DFT results

Crystal	System	Method	Remark	Hydrogen binding energy (> 0 if bound) relative to the interstitial 4.8 Å within GaN, EF at mid-gap of GaN [eV]	Energy gained by moving H from an interstitial site 4.8 Å into GaN to the bound site, EF at the conduction-band edge of GaN [eV]
a Ga vacancy with added H near the interface of SiO2 on the polar faces of GaN	3.3 Å into the GaN from interface 1, the Ga face, (0001), of GaN against SiO2	HSE06	one site in one model; not checked against measurements	3.62	3.51